Calculated properties

| formula | symmetry | case | method | remark | result |
|---|---|---|---|---|---|
| ScZn3Zr2 | #123 | neutral Zr-site vacancy, 24-site supercell | HISS | - | density of electronic states g(E) within roughly 0.4 eV on either side of the Fermi level 0.541 states/eV per atom |
| Ca5Ir3O12 | P-62m | Pb substituting for Ca (6-fold site), 1 in 10 | mBEEF | - | density of electronic states g(E) within roughly 0.4 eV on either side of the Fermi level 0.462 states/eV per atom |
| As3La6Se2Te | #2 | neutral As-site vacancy (site 2 of 2), 36-site supercell | r2SCAN meta-GGA | - | density of electronic states g(E) within roughly 0.4 eV on either side of the Fermi level 0.476 states/eV per atom |
| HfTaB4 | P6/mmm | Zr substituting for Hf, 1 in 4 | AM05 | doubtful | density of electronic states g(E) within roughly 0.4 eV on either side of the Fermi level 0.238 states/eV per atom |
| CaLa2Zn | #71 | - | r2SCAN meta-GGA | - | density of electronic states g(E) within roughly 0.4 eV on either side of the Fermi level 1.016 states/eV per atom |
| Co7CrTa4 | #10 | dopants on mutually distant sites | r2SCAN meta-GGA | doubtful: the cells may be in different spin or electronic states, so their differences needn't come from the stated change | density of electronic states g(E) within roughly 0.4 eV on either side of the Fermi level 1.224 states/eV per atom |
| InSn3Te4 | P4/mmm | Ge substituting for Sn (site 1 of 2), 1 in 12 | GGA-PBEsol | - | density of electronic states g(E) within roughly 0.4 eV on either side of the Fermi level 0.273 states/eV per atom |
| C2S2YZr3 | #156 | Si-on-C substitution (next to 6 Zr), on 1 of 8 sublattice sites | r2SCAN meta-GGA | - | density of electronic states g(E) within roughly 0.4 eV on either side of the Fermi level 0.312 states/eV per atom |
| Ta2WAl | P4/mmm | neutral Al vacancy, 32-atom cell | GGA-PBEsol | - | density of electronic states g(E) within roughly 0.4 eV on either side of the Fermi level 0.629 states/eV per atom |
| Ti8FeCoRh2 | I4/mmm | - | GGA-PBEsol | - | density of electronic states g(E) within roughly 0.4 eV on either side of the Fermi level 0.898 states/eV per atom; formation energy referenced to the P4/mmm phases of Ti4CoRh and Ti4FeRh 1.135 meV per atom |
| AsP2Y4 | #11 | Zr-on-Y substitution (next to 4 P), on 1 of 16 sublattice sites | HSE06 hybrid DFT | - | density of electronic states g(E) within roughly 0.4 eV on either side of the Fermi level 0.452 states/eV per atom |
| MnFe2Ni | P4mm | Al substituting for Ni, 1 in 9 | GGA-PBEsol | doubtful | density of electronic states g(E) within roughly 0.4 eV on either side of the Fermi level 1.220 states/eV per atom |